Calculated properties

Q: What does HSE06@PBE give for tetragonal GaAl₂PAs₂ in No. 119 (at 2 gigapascals)?
A: The calculated electronic band gap is 2.01 eV.